Calculated properties

Crystal  Symmetry  Case  Functional  Result
Ag3Cu3Sn2  Pm  ε_[010] = -1.5%, uniaxial  PET-OMAD-S (machine-learned potential)  strain energy 0.981 meV atom⁻¹; uniaxial stress σ (positive in tension) -1.352 GPa
Zn2SSe  P-4m2  biaxially strained by +1% in the (001) plane  GGA-PBE  strain energy 0.912 meV atom⁻¹; average in-plane stress (tensile positive) 0.789 GPa
BiSbAs2O8  Pm  ε_[001] = +1%, uniaxial  rVV10  strain energy 0.201 meV atom⁻¹; uniaxial stress σ (positive in tension) 0.485 GPa
W2SSe3  -  nanosheet, +1.6% in-plane uniaxial strain perpendicular to the shortest lattice vector  PET-MAD-S 1.6+D3(BJ) (machine-learned potential)  strain energy 2.859 meV atom⁻¹; 2D uniaxial stress σ (positive in tension) 1.829 N/m
HgZnS2  P3m1  biaxially strained by +1% in the (11-20) plane  DFT-LDA  strain energy 1.382 meV atom⁻¹; average in-plane stress (tensile positive) 1.112 GPa
In8Te2Se3S3  P3m1  ε_[1-100] = -0.8%, uniaxial  PBE+D3(BJ)  strain energy 0.327 meV atom⁻¹; uniaxial stress σ (positive in tension) -0.427 GPa
Hf4ZrSe10  -  nanosheet, +4.8% in-plane biaxial strain  GGA-PBEsol  strain energy 43.70 meV atom⁻¹; mean in-plane 2D stress (positive = tensile) 3.342 N/m
ZrNBr  -  nanosheet, +1% in-plane biaxial strain  PET-OMAD-S+D3(BJ) (machine-learned potential)  strain energy 2.631 meV atom⁻¹; mean in-plane 2D stress (positive = tensile) 2.212 N/m
chalcopyrite CuGaSe2  -  ε_[110] = +1%, uniaxial  GGA-PBEsol  strain energy 0.562 meV atom⁻¹; uniaxial stress σ (positive in tension) 0.838 GPa
In2SbI  P6_3mc  (0001) in-plane biaxial strain of +2%, no out-of-plane cell relaxation  PBE+D3(BJ)  strain energy 4.875 meV atom⁻¹; average in-plane stress (tensile positive) 0.938 GPa
Sr2HfSnO6  I4/m  biaxially strained by +3% in the (001) plane  PET-OMat-S (machine-learned potential)  strain energy 19.94 meV atom⁻¹; average in-plane stress (tensile positive) 7.357 GPa
rock-salt LaP  -  +1.2% [110]/[001] shear strain  PBE+D3  strain energy 0.382 meV atom⁻¹; shear stress component 0.373 GPa